DFT results

1. ordered Zr0.5Ti0.5Te2, nanosheet, isotropic in-plane strain of -0.75%: PBEsol work function 4.84 eV